Calculated properties

| Formula | System | Functional | Remark | ΔE_ads relative to the clean surface (positive = weaker adsorption) [eV] |
|---|---|---|---|---|
| CHOH adsorbate on the Ir(111) slab with a pre-existing adlayer of 1.9 Cp rings/nm² | periodic surface cell of 1.61 square nanometres | r2SCAN+rVV10//rev-vdW-DF2 | the same calculation in rev-vdW-DF2 missed its lab check on clean surfaces; the layer has a lower arrangement that the search missed; the clean surface's cell may differ in width | 0.16 |
| Mo(CH2CHCH2)Cp(CO)2 adsorbed on Mo(110) precovered with 9.1 O per nm² | periodic surface cell of 1.75 square nanometres | rev-vdW-DF2 | this method missed its lab check on clean surfaces; it may split as it lands | 1.78 |
| CHOH coadsorbed with acac on Ru(0001) (acac preadsorbed at 2.5 nm⁻²) | 1.59 nm² cell, acac: acetylacetonate | RPBE//rev-vdW-DF2 | the same calculation in rev-vdW-DF2 missed its lab check on clean surfaces; an adsorbed state may be short-lived; the clean surface's cell may differ in width | 0.16 |
| Rh(CH2CHCH2)(CO)2 adsorbed on Rh(211) precovered with 7.5 O per nm² | 1.07 nm² cell | RPBE//rev-vdW-DF2 | the same calculation in rev-vdW-DF2 missed its lab check on clean surfaces; the layer rearranges into a higher form than its reference, and a lower one may exist; it binds differently on the clean surface | 2.10 |
| Co(iPr-dad)2 adsorbed on Co/Si-terminated CoSi(100) precovered with 15.4 Si per nm² | 1.56 nm² cell, iPr-dad: 1,4-diisopropyl-1,4-diazabutadiene | RPBE//rev-vdW-DF2 | the same calculation in rev-vdW-DF2 missed its lab check on clean surfaces; the surface itself rearranges; an adsorbed state may be short-lived; the layer is metastable; it binds differently on the clean surface | -0.66 |
| SiH3SiHSiH3 on TaSi2(10-12) with Si termination and an I precoverage of 6.5 per nm² | periodic surface cell of 1.53 square nanometres | RPBE//rev-vdW-DF2 | the same calculation in rev-vdW-DF2 missed its lab check on clean surfaces; the surface itself rearranges; the layer rearranges into a higher form than its reference, and a lower one may exist; an adsorbate has partly split; an adsorbed state may be short-lived; the search may have missed a lower arrangement of the layer | 2.56 |